DFT results

1. ZnTiRh2 (space group Fm-3m): DFT (LDA) volume 13.3 Å3/atom